DFT results

* IrSeI in C2/m: rev-vdW-DF2 magnetization M 0.0 μB/atom
* NdMgAg2 in R-3m: DFT-PBEsol (remark: 4f moments left out) magnetization M 0.0 μB/atom
* Ca2PbS3 in P-3m1: DFT (r2SCAN) magnetization M 0.0 μB/atom
* Sr5Ni2Sn in I4/mcm: DFT (r2SCAN) magnetization M 0.0 μB/atom
* CaMgRh2B2 in P-3m1: DFT (r2SCAN) magnetization M 0.0 μB/atom
* Na2ZnF4 in P2/c: DFT (r2SCAN) magnetization M 0.0 μB/atom
* Cs2Mn3S4 in C222: DFT (r2SCAN) magnetization M 0.6 μB/atom
* Ta3O4 in P-1: DFT (r2SCAN) magnetization M 0.0 μB/atom
* Ba2AuUO6 in I4/m: DFT (r2SCAN) magnetization M 0.0 μB/atom
* K2NiVCl6 in R-3: r2SCAN+U magnetization M 0.5 μB/atom
* Li2Fe4O7 in C2: r2SCAN+U magnetization M 0.0 μB/atom
* NiAl3 in Fm-3m: DFT (r2SCAN) magnetization M 0.0 μB/atom